Calculated properties

## amorphous SiO2 surface bearing 4.1 OH groups per nm², reaction [C4H12NSi]* + Ru(acac)2(CO)2 → [C4H12NSi]Ru(acac)2(CO)* + CO (Ru(acac)2(CO)2 = bis(acetylacetonato)dicarbonylruthenium) at a full inhibitor layer of bis(dimethylamino)dimethylsilane (bound by SiMe2(NMe2)2 + H* → SiC4H12N* + C2H7N; 2.1 per nm²), less one molecule per cell,, 1.45 nm² cell
ωB97M-V//r2SCAN+rVV10 results
remark: not checked against measurements; one patch of a glass that a learned potential made; the reference layer relaxed to a lower form; the slab has a lower form
transition-state energy relative to the separated reactants: 0.85 eV
E_a from the adsorbed state: 2.17 eV
energy of the adsorbed products relative to the separated reactants: -0.21 eV
net reaction energy with reactants and products at infinite separation: -0.21 eV

## reduced-density amorphous InGaZnO4 (ρ = 5.24 g cm⁻³), O atom (bonded to 3 Ga at 1.85 to 1.86 Å), defect-free, quenched sample 3
r2SCAN with semicore states results
remark: such values missed their lab check; a learned potential made the glass
oxygen-17 quadrupolar coupling C_Q: 5.37 MHz